Simulation summary

Y2CoNi4Ge3 (P-4m2) was studied in mBEEF (remark: doubtful), where its magnetization M equals 0.29 μ_B/atom.